Nb2CrRuN2 (P4mm), (110) surface, 4.3 Å film by HSE06 (remark: doubtful) => WF 3.93 eV
Mg5Rh4Pt (P4/mmm), (110) surface plane, 8.7 Å thin film by r2SCAN => WF 4.31 eV
ScZn2 (P6_3/mmc), (10-10) surface plane, 9.0 Å thin film by vdW-DF-C09 => WF 2.64 eV
Ta5Mo4 (I4/mmm), (101) surface plane, 12.1 Å thin film by HSE12 => WF 3.76 eV
Ca2Ir2In, (100) surface slab, slab thickness of about 10 Å, surface indexed in the ordered cell by LDA => WF 2.57 eV
RhCu3Al6 (P3m1), (11-20) surface plane, 4.1 Å thin film by PBEsol => WF 4.69 eV
CrIr4 (I4/m), (001) surface plane, 9.4 Å thin film by LDA => WF 5.24 eV
ordered Ta0.5Nb1.5C (Pmn2_1), (100) surface plane, 7.7 Å thin film by HSE06 => WF 3.20 eV
SrPdNiGa5 (Imm2), (100) surface plane, 10.0 Å thin film by HSE06 => WF 4.04 eV
TaMo2CN2 (P-6m2), (11-20) surface plane, 5.8 Å thin film by PBEsol => WF 4.41 eV
NbW6Mo5 (Immm), (001) surface plane, 20.1 Å thin film by BEEF-vdW => WF 4.82 eV
CoNiInSb (P2_1), (001) surface plane, 15.3 Å thin film by r2SCAN => WF 4.14 eV
Rh3CuZn2 (Cmmm), (010) surface plane, 18.9 Å thin film by r2SCAN => WF 4.94 eV
Ti2Pt, (100) surface slab, ca. 8 Å thick by PBEsol => WF 3.82 eV
Zr2AlN (R-3m), (11-20) surface plane, 6.4 Å thin film by PBEsol => WF 3.10 eV
ZrTa5Mo6 (Immm), (001) surface plane, 6.8 Å thin film by r2SCAN => WF 4.79 eV